Calculated properties

When In3Ga2PAs4 [Imm2] (+6.75% shear strain between [001] and [010]) is calculated with PET-MAD-S 1.6+D3(BJ) (machine-learned potential), the energy difference ΔE with respect to the unstrained lattice is 14.98 meV/atom and the stress in shear is 2.857 GPa.

We ran MACE-MPA-0 (machine-learned potential) on Na4Br3Cl [Pm-3m] (-1% biaxial strain in the (001) plane) and found that its energy difference ΔE with respect to the unstrained lattice is 0.792 meV/atom and its average of the two in-plane principal stresses (tension taken as positive) is -0.493 GPa.

When Ge2Pt3SiTi3 [P3m1] (+1% equibiaxial strain in (0001)) is calculated with PET-OMat-S (machine-learned potential), the energy difference ΔE with respect to the unstrained lattice is 3.152 meV/atom and the average of the two in-plane principal stresses (tension taken as positive) is 2.826 GPa.

When Al4AsP3 [I-42m] (-1% equibiaxial strain in (001)) is calculated with GFN1-xTB (tight binding), the energy difference ΔE with respect to the unstrained lattice is 1.341 meV/atom and the average of the two in-plane principal stresses (tension taken as positive) is -1.014 GPa.

When O8SiSn3 [Immm] (+2.25% biaxial strain in (001), no Poisson relaxation) is calculated with DFT-PBE, the energy difference ΔE with respect to the unstrained lattice is 17.15 meV/atom and the average of the two in-plane principal stresses (tension taken as positive) is 9.835 GPa.

When CaCd4Sb4Zr [P2/m] (-1.5% biaxial strain in (001), no Poisson relaxation) is calculated with PET-OMAD-S (machine-learned potential), the energy difference ΔE with respect to the unstrained lattice is 4.375 meV/atom and the average of the two in-plane principal stresses (tension taken as positive) is -1.843 GPa.

We ran PET-OMAD-S (machine-learned potential) on Nb3AsP2 [C2] (-1.6% biaxial strain in the (001) plane) and found that its energy difference ΔE with respect to the unstrained lattice is 10.34 meV/atom and its average of the two in-plane principal stresses (tension taken as positive) is -6.678 GPa.

We ran PET-OMat-S (machine-learned potential) on GeNiPtSi [Pm] (+2% equibiaxial strain in (100)) and found that its energy difference ΔE with respect to the unstrained lattice is 5.449 meV/atom and its average of the two in-plane principal stresses (tension taken as positive) is 2.919 GPa.

We ran EAM (force field) on ReW3 [Pm-3n] (-4.5% biaxial strain in (001), no Poisson relaxation) and found that its energy difference ΔE with respect to the unstrained lattice is 89.97 meV/atom and its average of the two in-plane principal stresses (tension taken as positive) is -25.61 GPa.

We ran SevenNet-l3i5 (machine-learned potential) on Fe6GePt [P4/mmm] (under uniaxial strain of -2.4% in the [001] direction) (remark: doubtful: it relaxed to a cell whose proportions differ from the given one's by over 8%) and found that its energy difference ΔE with respect to the unstrained lattice is 0.999 meV/atom and its uniaxial stress (tension positive) is -0.878 GPa.

When Pb3SSe2 [C2/m] (+1.2% biaxial strain in the (001) plane) is calculated with SevenNet-0 (machine-learned potential), the energy difference ΔE with respect to the unstrained lattice is 1.306 meV/atom and the average of the two in-plane principal stresses (tension taken as positive) is 0.595 GPa.

We ran PET-OMAD-S (machine-learned potential) on cubic O3SrTi [Pm-3m] (under uniaxial strain of -1% in the [001] direction) and found that its energy difference ΔE with respect to the unstrained lattice is 1.097 meV/atom and its uniaxial stress (tension positive) is -3.019 GPa.

When MnCoSn2 [Fm-3m] (-1.6% biaxial strain in the (111) plane) is calculated with DFT-PBEsol (remark: not the ground state; doubtful), the energy difference ΔE with respect to the unstrained lattice is -7.516 meV/atom.

When PtS2 [P-3m1] (-1% uniaxial strain along [11-20]) is calculated with PBE+D3(BJ), the energy difference ΔE with respect to the unstrained lattice is 0.920 meV/atom and the uniaxial stress (tension positive) is -1.718 GPa.

We ran DFT-PBE on La2YLuO6 [Pm] (+0.8% biaxial strain in the (100) plane) and found that its energy difference ΔE with respect to the unstrained lattice is 1.318 meV/atom and its average of the two in-plane principal stresses (tension taken as positive) is 1.727 GPa.

We ran PET-OMat-S (machine-learned potential) on FeCo2Pd [P4mm] (+3.6% biaxial strain in the (110) plane) and found that its energy difference ΔE with respect to the unstrained lattice is 17.06 meV/atom and its average of the two in-plane principal stresses (tension taken as positive) is 5.572 GPa.

When InGa2AlO6 [R3] (-1.5% biaxial strain in the (0001) plane, other dimensions held) is calculated with DFT-PBE, the energy difference ΔE with respect to the unstrained lattice is 7.985 meV/atom and the average of the two in-plane principal stresses (tension taken as positive) is -7.980 GPa.

We ran PET-OMAD-S (machine-learned potential) on Ge4NiPd2Pt [Pm] (-3% equibiaxial strain in (001)) and found that its energy difference ΔE with respect to the unstrained lattice is 16.59 meV/atom and its average of the two in-plane principal stresses (tension taken as positive) is -5.984 GPa.

We ran PET-OMAD-S (machine-learned potential) on beta-cristobalite O2Si [Fd-3m] ([001] axis strained by +2.4%, remaining dimensions unchanged) and found that its energy difference ΔE with respect to the unstrained lattice is 5.529 meV/atom and its uniaxial stress (tension positive) is 4.288 GPa.

When BiGaIn2P2 [P3m1] (-1.5% biaxial strain in (0001), no Poisson relaxation) is calculated with SevenNet-l3i5 (machine-learned potential), the energy difference ΔE with respect to the unstrained lattice is 4.510 meV/atom and the average of the two in-plane principal stresses (tension taken as positive) is -1.780 GPa.

We ran CHGNet 0.3.0 (machine-learned potential) on Ba3O9Ti2Zr [P4mm] (-3.6% biaxial strain in (001), no Poisson relaxation) and found that its energy difference ΔE with respect to the unstrained lattice is 42.29 meV/atom and its average of the two in-plane principal stresses (tension taken as positive) is -14.87 GPa.

When Ge3Si5 [Amm2] (+3% biaxial strain in the (001) plane) is calculated with CHGNet 0.3.0 (machine-learned potential), the energy difference ΔE with respect to the unstrained lattice is 5.514 meV/atom and the average of the two in-plane principal stresses (tension taken as positive) is 1.456 GPa.

When W3NbS4Te4 [P3m1] (-1.2% biaxial strain in the (0001) plane) is calculated with r²SCAN+D3(BJ), the energy difference ΔE with respect to the unstrained lattice is 4.489 meV/atom and the average of the two in-plane principal stresses (tension taken as positive) is -2.631 GPa.

We ran SevenNet-l3i5 (machine-learned potential) on Bi4IO4P [C2/m] (+1.5% biaxial strain in (001), no Poisson relaxation) and found that its energy difference ΔE with respect to the unstrained lattice is 3.532 meV/atom and its average of the two in-plane principal stresses (tension taken as positive) is 1.771 GPa.